Calculated properties

WC run on Li2In3Sn2Pb (Pmmm) finished: density of states at the Fermi energy = 0.446 states/eV per atom
DFT-PBEsol run on ThTi2O6 (C2/c), +0.5% uniaxial strain along [010] finished: static ε_r = 35
DFT-PBEsol run on stannite-type copper cadmium tin selenide, (001) in-plane biaxial strain of -0.8% finished: softest optical mode frequency at q = 0 (negative if unstable) = 45.25 cm-1
DFT-PBEsol run on LiPdGaCl₆ (P3̄1c) finished: volume = 20 Å³ per atom
DFT-PBE run on Si₂CN₄ (Aea2), (001) in-plane biaxial strain of -2% finished: distance from Si to its farthest first-shell neighbor = 1.731 Å, out-of-plane strain normal to (001) = 0.415 %
DFT-PBE run on In₂GaAlP₄ (Pm) finished: calculated VBM–CBM gap = 1.1 eV; vs experimental value: Al0.25Ga0.25In0.5P (alloy, F-43m): band gap 2.25 eV (disordered alloy, at direct-indirect crossover composition)
DFT (LDA) run on PbZnS₂ (R3m) finished: electron effective mass = 0.45 m_e
DFT-PBE run on Y₂GeSiO₇ (Cm), (010) in-plane biaxial strain of +0.75% finished: E(ε) − E(0) = 0.895 meV/atom, average in-plane normal stress (+ tensile, − compressive) = 1.544 GPa
DFT-PBEsol run on molybdenum ditelluride (MoTe₂), two-dimensional (2D) nanosheet, uniaxial strain of +1.6% in the sheet plane, transverse to the shortest primitive vector, no Poisson relaxation finished: softest optical mode frequency at q = 0 (negative if unstable) = 117.3 cm-1
r2SCAN+D3(BJ) run on WAs2 (I4/mmm) finished: unit-cell edge length a = 3.091 Å, unit-cell edge length c = 11.39 Å, crystal density = 10.18 g/cm³, average nearest-neighbour interatomic distance = 2.652 Å
MACE-MPA-0 (machine-learned potential) run on ordered Ge₀.₅Si₀.₅C (P3m1) finished: formation energy from the elements = 0.1 eV per atom
DFT-PBE run on Sr₂MnReSb₄ (I4̄m2) finished: crystal density = 6.971 g/cm³, average nearest-neighbour interatomic distance = 2.957 Å, unit-cell edge length a = 4.311 Å, unit-cell edge length c = 23.17 Å, first-shell ⟨d⟩ at the Sb site = 3.064 Å